Simulation summary

Crystal	System	Method	Remark	Result
transition-state structure for N diffusing into the Ti(0001) slab	nitrogen coverage 1.9 nm⁻², connecting the most favorable sites at most 2.15 Å and 2.15–4.3 Å beneath the surface	rev-vdW-DF2	magnetic, but relaxed without spin	largest displacement of a host atom 0.55 Å; strain energy of the host lattice 1.24 eV
transition state for diffusion of Si into the Al-terminated θ-CuAl2(001) surface	θ = 1.4 Si atoms nm⁻², between the preferred surface site and the preferred subsurface site 2.15–5 Å deep	rev-vdW-DF2	the saddle leads to a state with a displaced host atom	largest displacement of a host atom 2.35 Å; strain energy of the host lattice 2.75 eV
surface-bound atomic hydrogen on molybdenum (100)	15.1 H/nm² adlayer (12 per cell), weakest-bound atom in its most stable position, in the presence of the other adatoms	rev-vdW-DF2	-	largest displacement of a host atom (in the cell, from all its H atoms together) 0.29 Å; strain energy of the host lattice (in the cell, from all its H atoms together) 0.90 eV
Si-terminated TaSi2(10-12) with subsurface interstitial S	S areal density 1.0 nm⁻², energetically preferred site in the top 2.15 Å of the solid	rev-vdW-DF2	a host atom moved far off its site; metastable, as a structure with a displaced host atom lies over 1 eV lower	largest displacement of a host atom 1.25 Å; strain energy of the host lattice 4.44 eV
surface-bound atomic sulfur on palladium (111)	1.7 S/nm², most stable site	rev-vdW-DF2	-	largest displacement of a host atom 0.08 Å; strain energy of the host lattice 0.08 eV
TS for N penetration into the Si/Ti-terminated Ti5Si3(0001) surface	N areal density 2.1 nm⁻², path endpoints: lowest-energy sites on the surface and up to 2.15 Å below it	rev-vdW-DF2	-	largest displacement of a host atom 0.73 Å; strain energy of the host lattice 0.63 eV
subsurface interstitial C under the Ni-terminated δ-Ni2Si(100) surface	axes b < a < c, 1.9 C atoms/nm², most stable site 2.15 to 4.3 Å deep	rev-vdW-DF2	-	largest displacement of a host atom 0.29 Å; strain energy of the host lattice 0.72 eV